Computed values

- Al2O3 (amorphous, 7.2 surface OH per nm²), O atom (bonded to C and Ti, and to Al of the surface; O-C 1.44 Å, O-Ti 1.99 Å, O-surface Al 1.89 Å) of intact adsorbed Ti(OiPr)4, θ = 0.45 nm⁻²: PBEsol ΔSCF on r2SCAN+rVV10 geometries (remark: not checked against measurements; one small patch, and a learned potential made the glass; the surface is metastable, as it has a lower form; a bond of the surface opens) O 1s CLS relative to the O bonded to C and Ti in gas-phase titanium(IV) isopropoxide, Ti(OiPr)4 0.42 eV
- niobium cluster containing 3 atoms on alpha-cristobalite SiO2(101), single silanol density 4.9 per nm², lowest-energy isomer identified, without surface reaction: PBEsol (remark: the same calculation in r2SCAN+rVV10 missed its lab check; may include a change of the surface itself; rests on an intact structure that is metastable against reacting with the surface; the program warned about an electronic state) average energy per atom needed to remove all atoms of the cluster from the surface to vacuum as free atoms 4.15 eV
- amorphous Zr2Al2O7 with one added Ge atom, defect charge +4, E_F at mid-gap, mean over cells (lowest-energy site in each): r²SCAN (remark: not checked against measurements; a learned potential made the glass) solution energy with respect to elemental bulk Ge 1.40 eV, E_sol (ref. free Ge atom) -2.48 eV
- fluorine ingress at the stepped (211) face of iridium, 9.6 at./nm² of adsorbed F (7 per simulation cell), weakest-bound atom migrating from the shallower (≤ 2.15 Å) to the deeper (2.15–4.3 Å) subsurface region, most stable site in each, others as surface spectators: r2SCAN+rVV10 + harmonic transition-state theory on rescaled rev-vdW-DF2 geometries and vibrations (remark: not checked against measurements; metastable, as a structure with a displaced host atom lies over 1 eV lower; a lower minimum on the outer side makes the barrier from there higher; the saddle leads to a state with a displaced host atom) base-10 logarithm of the rate constant in s⁻¹ at 200 °C 2.0, base-10 logarithm of the rate constant in s⁻¹ at 300 °C 4.0, base-10 logarithm of the rate constant in s⁻¹ at 400 °C 5.3
- an O vacancy with added N near the interface of amorphous Al2O3 on amorphous InGa3Zn2O8, 0.8 Å into the amorphous InGa3Zn2O8 from interface 2: r²SCAN (remark: one site in one model; the glass itself may hold the carrier; the passivant doesn't stay bonded at the defect; includes a wider rearrangement of the stack; an unsure charge correction; the same calculation in HSE06 missed its lab check) thermodynamic transition level ε(+5/+4) relative to the valence band maximum of amorphous InGa3Zn2O8 0.89 eV, thermodynamic transition level ε(+4/+1) relative to the valence band maximum of amorphous InGa3Zn2O8 0.99 eV
- MgO, substitutional silver on the magnesium site, total magnetic moment 1 μB for q = 0 and 0 μB for q = -1: DD-r2SCAN (remark: from an extrapolated curve; such barriers missed their lab check, and real ones can be far lower) classical barrier for hole capture at charge state -1 (configuration-coordinate diagram) 1.21 eV
- the reaction Al(CH3)2ClI* → Al(CH3)2Cl* + I* on Al/Cu-terminated θ-CuAl2(101): rev-vdW-DF2 d(Al–I) at the transition state for the bond being cleaved 3.87 Å, modulus of the imaginary harmonic frequency of the transition structure on a rigid slab 29 cm-1, Bader charge on the adsorbate in the transition state (net) -0.67 e, zero-point energy contribution to the forward activation barrier -0.01 eV
- C-type Y2O3, zirconium–oxygen defect pair (Zr(Y)–O(i)), charge 0, spin 1/2, on the Y site with 6 O at a mean 2.28 Å, about C1 symmetry, nucleus: O with 1 O at 2.17 Å, 1 Zr at 2.20 Å and 3 Y at 2.27 to 2.48 Å, 2.17 Å from the atom with the most spin: HSE06 (remark: this charge is never the stable one) ¹⁷O HFC principal value A_ii (lowest in magnitude) -14.5 MHz, ¹⁷O HFC principal value A_ii (second largest in magnitude) -15.2 MHz, largest-magnitude principal value of the ¹⁷O hyperfine tensor -182 MHz, core correction A_1c to the ¹⁷O Fermi-contact hyperfine coupling 48.0 MHz
- an O vacancy with added 2 H near the interface of amorphous HfO2 on amorphous SiO2, 2.7 Å into the amorphous HfO2 from interface 1: HSE06 (remark: one site in one model; this method missed its lab check) thermodynamic transition level ε(+2/0) relative to the valence band maximum of amorphous HfO2 3.70 eV
- an O vacancy with added H near the interface of amorphous Al2O3 on monolayer WSe2, 1.7 Å into the amorphous Al2O3 from interface 1: HSE06+D3(BJ) (remark: one site in one model; a lower structure may be missing; not checked against measurements) binding energy (positive if bound) relative to interstitial H 4.8 Å into the amorphous Al2O3 (Fermi level at the VBM of monolayer WSe2) 0.30 eV
- beta-Ga2O3, lithium–sulfur defect pair (Li(Ga)–S(O)), charge +1, spin 1/2, on the Ga site with 4 O at a mean 1.84 Å and the O site with 3 Ga at a mean 1.91 Å, about C1 symmetry, nucleus: O with 1 S at 1.59 Å, 1 Ga at 1.94 Å and 1 Li at 1.94 Å, 1.59 Å from the atom with the most spin: HSE06 (remark: this charge is never the stable one) isotropic hyperfine interaction with the oxygen-17 nucleus -14.5 MHz, axial component of the ¹⁷O hyperfine tensor, (A∥ − A_iso)/2 -25.9 MHz, e²qQ/h for ¹⁷O -10.1 MHz, quadrupolar asymmetry parameter η_Q 0.71, N↑ − N↓ in the atom's Voronoi cell 0.140 electrons, net s-electron spin within the atom's projector augmented-wave sphere 0.003 electrons
- gas-phase protolysis of the scandium complex Sc(N(CH3)2)3 by HI to give Sc(N(CH3)2)2I + HN(CH3)2: ωB97X-D3(BJ) r(Sc–I) for the bond formed in the first product 2.71 Å, MBO of the newly formed Sc–I bond in product 1 0.95, charge on Sc in the first product from Hirshfeld population analysis 0.62 e, r(H–N) for the bond formed in the second product 1.01 Å, MBO(H–N) for the new bond in the second product 0.98